When Ba₅GeN₂ (Pnma, No. 62) is calculated with r2SCAN, the magnetization M is 0.00 μ_B/atom. When HfN₅SrY₃ (P4/nmm, No. 129) is calculated with r2SCAN, the average volume per atom is 15.7 Å³/atom.